First-principles data

Calculations on Zn3HgW2O8 in P1 (-2.4% uniaxial strain along [001]) with DFT (PBEsol) yield a V/N of 14 A^3/atom.
Calculations on Pt5Ag in Cmmm with MACE-MPA-0 (machine-learned potential) yield a formation energy per atom of 0.0 eV/atom.
With PET-OMat-S (machine-learned potential), we obtain for Ba₃PtAu₂Sb₃ in R32, #155 a V/N of 32 A^3/atom.
With WC, we obtain for CrAs₂ in P6̄m2, #187 a second-order elastic constant C44 of 58.12 GPa, a Poisson's ratio (Voigt–Reuss–Hill average) of 0.297, a speed of sound (longitudinal, polycrystalline) of 5.195 km s⁻¹, a transverse sound velocity vt of the polycrystalline aggregate of 2.792 km s⁻¹ and an elastic Debye temperature θD of 361.9 K.
Calculations on Si₃GeTe₄I₄ in P1, #1 (biaxial ε∥ = -0.75%, (010) plane) with rVV10 yield a lowest ω_opt(Γ) (< 0 if imaginary) of 31.00 1/cm.
With PET-OMat-S (machine-learned potential), we obtain for Ir2Si in I4/mmm (on the lattice of Pt2Si) (remark: without LO-TO splitting) a top zone-centre optical mode of 333 1/cm.
With HSE06 hybrid DFT, we obtain for CsNaSe in P42/mmc a formation energy per atom of -1.0 eV/atom.
Calculations on LaLuCu2O4 in P-3m1 with r2SCAN meta-GGA yield a V/N of 16 A^3/atom.
Calculations on Zr₂PdSb₃ in P4̄m2, #115 (biaxial ε∥ = +3%, (001) plane) with PET-OMat-S (machine-learned potential) yield a total energy per atom referenced to zero strain of 16.31 meV/atom and a ⟨σ∥⟩ (tension positive) of 3.690 GPa.
Calculations on CuAgGeS₂Te in Cm, #8 ((010)-plane biaxial strain: +3%, cell clamped out of plane) with DFT (PBEsol) (remark: doubtful: two programs disagree under PBEsol) yield a total energy per atom referenced to zero strain of 17.68 meV/atom.
With PBEsol+D3(BJ), we obtain for chalcopyrite AgGaTe₂ a lowest ω_opt(Γ) (< 0 if imaginary) of 25.29 1/cm.
With vdW-DF-cx, we obtain for CuScCl₄ in I4̄, #82 an incompressibility of 13 GPa.
With DFT (PBEsol), we obtain for Hg₃Zn₄Se₇ in R3, #146 a calculated Eg of 0.2 eV.
With HSE12s, we obtain for SrMgAg₅ in I4̄m2, #119 a V/N of 22 A^3/atom.
Calculations on Cd₂Zn₂Se₃Te in Cm, #8 with r2SCAN meta-GGA yield a lattice parameter a of 14.13 Å, a lattice parameter b of 4.249 Å, a unit cell dimension c of 7.346 Å, a ρ_calc of 5.506 g/cc, an average nearest-neighbor distance ⟨dNN⟩ of 2.524 Å and a β (conventional cell) of 100.1 degrees.
Calculations on Mn₂SnNi₉ in P3̄m1, #164 with MACE-MPA-0 (machine-learned potential) yield a lowest ω_opt(Γ) (< 0 if imaginary) of 98.34 1/cm.